MgCu2SiS2Se2 in Fmm2
functional: PBEsol
lowest Γ-point phonon frequency excluding acoustic modes (imaginary reported as negative): 59.56 cm⁻¹

Mg4YPt5 in P4/mmm
functional: PBEsol
lowest Γ-point phonon frequency excluding acoustic modes (imaginary reported as negative): 48.83 cm⁻¹

BaPtTe in P63/mmc
functional: PBEsol
lowest Γ-point phonon frequency excluding acoustic modes (imaginary reported as negative): 46.43 cm⁻¹

Y3Bi2S in P-3m1
functional: PBEsol
lowest Γ-point phonon frequency excluding acoustic modes (imaginary reported as negative): 71.97 cm⁻¹

V2Ti2O7 in C2/m
functional: PET-OMat-S (machine-learned potential)
lowest Γ-point phonon frequency excluding acoustic modes (imaginary reported as negative): -27.19 cm⁻¹

La2NiGaSi2 in Imm2
functional: PBEsol
lowest Γ-point phonon frequency excluding acoustic modes (imaginary reported as negative): 74.85 cm⁻¹

Ti4VFe5 in P4/mmm
functional: PBEsol
lowest Γ-point phonon frequency excluding acoustic modes (imaginary reported as negative): 75.34 cm⁻¹

Ba2Ag in I4/mmm
functional: MACE-MPA-0 (machine-learned potential)
lowest Γ-point phonon frequency excluding acoustic modes (imaginary reported as negative): 45.27 cm⁻¹